First-principles data

Cd1 Mg2 Se4 Zn1 [No. 121]; r²SCAN; lattice constant a 5.939 Å; unit-cell parameter c 11.75 Å; calculated density 4.348 g/cc; average distance from each atom to its closest neighbor 2.514 Å
Pb5 S1 Se2 Te2 [No. 44]; HSE; lattice constant a 4.424 Å; lattice constant b 6.301 Å; unit-cell parameter c 22.17 Å; calculated density 7.961 g/cc; average distance from each atom to its closest neighbor 3.065 Å; d_min(Pb–first shell) 3.003 Å
Nb5Si3 (pentaniobium trisilicide) [No. 140], -3.6% (110) biaxial strain; r²SCAN; lattice constant a 6.553 Å; unit-cell parameter c 11.46 Å; calculated density 7.425 g/cc; average distance from each atom to its closest neighbor 2.522 Å; d_min(Nb–first shell) 2.518 Å; distance from niobium to the furthest atom in its first coordination sphere 3.170 Å; vs measured: unstrained Nb5Si3 (β (T1), I4/mcm): a = 10.08, c = 5.077 Å; unstrained Nb5Si3 (β, I4/mcm): density = 7.19 g/cm³ (X-ray)
BaS (barium sulfide) [No. 221], pressure: 3 GPa; HSE; lattice constant a 3.750 Å; calculated density 5.332 g/cc; average distance from each atom to its closest neighbor 3.248 Å; d_min(S–first shell) 3.248 Å; distance from sulfur to the furthest atom in its first coordination sphere 3.248 Å; volume strain ε_V -5.373 %; vs measured: BaS (Fm-3m) at ambient pressure: density = 4.25 g/cm³
VMnCo4Ga2 [R-3m], +3% biaxial strain in the (0001) plane; r²SCAN; lattice constant a 4.158 Å; unit-cell parameter c 39.27 Å; calculated density 8.151 g/cc; average distance from each atom to its closest neighbor 2.414 Å; d_min(V–first shell) 2.352 Å; distance from vanadium to the furthest atom in its first coordination sphere 2.552 Å
hexagonal Mn3Ge [No. 194], under uniaxial strain of -0.75% in the [0001] direction; r²SCAN; lattice constant a 5.471 Å; unit-cell parameter c 4.350 Å; calculated density 6.994 g/cc; average distance from each atom to its closest neighbor 2.676 Å; d_min(Mn–first shell) 2.676 Å; distance from manganese to the furthest atom in its first coordination sphere 2.770 Å; vs measured: unstrained Mn3Ge (D0_19, P63/mmc): a = 5.347 Å (composition Mn3.4Ge)
In5GaAl2N2P6 [Cm], +2% uniaxial strain along [001]; r²SCAN; lattice constant a 25.57 Å; lattice constant b 3.868 Å; unit-cell parameter c 6.899 Å; calculated density 4.460 g/cc; average distance from each atom to its closest neighbor 2.296 Å; d_min(In–first shell) 2.168 Å
In1 N2 Ti6 Tl1 [No. 123]; r²SCAN; lattice constant a 4.233 Å; unit-cell parameter c 8.231 Å; calculated density 7.143 g/cc; average distance from each atom to its closest neighbor 2.258 Å
Fe6Pt5Ni [Immm], -1% biaxial strain in the (100) plane; GGA-PBEsol; lattice constant a 3.788 Å; lattice constant b 7.343 Å; unit-cell parameter c 11.13 Å; calculated density 14.69 g/cc; average distance from each atom to its closest neighbor 2.568 Å; d_min(Pt–first shell) 2.542 Å
C6H8Cl2N2Ni [P2/c]; r2SCAN+rVV10; lattice constant a 6.787 Å; lattice constant b 10.19 Å; unit-cell parameter c 6.635 Å; calculated density 1.941 g/cc; average distance from each atom to its closest neighbor 1.256 Å; angle between the a and c axes of the conventional cell 117.5 deg
As1 Co3 P2 Sc6 [No. 5], pressure: 7.5 GPa; r²SCAN; lattice constant a 8.277 Å; lattice constant b 9.615 Å; unit-cell parameter c 5.132 Å; calculated density 5.116 g/cc; average distance from each atom to its closest neighbor 2.484 Å; d_min(Sc–first shell) 2.592 Å
Cs3RhF6 [C2/m], -2% uniaxial strain along [010]; r²SCAN; lattice constant a 11.40 Å; lattice constant b 6.394 Å; unit-cell parameter c 6.983 Å; calculated density 4.824 g/cc; average distance from each atom to its closest neighbor 2.277 Å; d_min(Rh–first shell) 1.992 Å